Simulation summary

Li4SnSiS6 (P1), +1.5% uniaxial strain along [100] by r2SCAN meta-GGA -> average volume per atom 20.9 A^3/atom